| Compound | Space group | Case | Functional | Remark | Result |
|---|---|---|---|---|---|
| wurtzite aluminium nitride | - | C atom occupying a N lattice site next to a Ca atom occupying an Al lattice site, charge +1, spin 1/2, about Cs symmetry, nucleus: Al with 3 N at 1.87 Å and 1 C at 1.97 Å, 3.3 Å from the atom with the most spin | DD-PBE0 on HSE06 geometries | this charge is never the stable one | ²⁷Al C<sub>Q</sub> 4.04 MHz; Voronoi spin population of the atom 0.000 electrons |
| alpha-Al2O3 | R-3c | Rh on Al's site, charge +1, spin 1/2, about C1 symmetry, nucleus: Al with 6 O at 1.83 to 2.01 Å, 2.84 Å from the atom with the most spin | HSE06 | - | ²⁷Al C<sub>Q</sub> -2.55 MHz; η 0.29; Voronoi spin population of the atom 0.001 electrons; PAW-sphere s spin population of the atom 0.001 electrons |
| 3C-carborundum | - | Al atom occupying a Si lattice site next to a C-site vacancy, 3C polytype, charge 0, spin 1/2, about Cs symmetry, nucleus: Al with 3 C at 1.96 to 1.97 Å, part of the defect, 3.1 Å from the atom with the most spin | r²SCAN on HSE06 geometries | - | ²⁷Al C<sub>Q</sub> 21.5 MHz; Voronoi spin population of the atom 0.019 electrons |
| bixbyite diindium trioxide | - | Al atom occupying an In lattice site next to an Al atom occupying an In lattice site, charge +1, spin 1/2, on the In site with 6 O at a mean 2.18 Å and the In site with 6 O at a mean 2.19 Å, about C1 symmetry, nucleus: Al with 6 O at 1.88 to 2.13 Å, part of the defect, 1.88 Å from the atom with the most spin | DD-PBE0 on HSE06 geometries | - | ²⁷Al C<sub>Q</sub> -6.27 MHz; Voronoi spin population of the atom -0.011 electrons |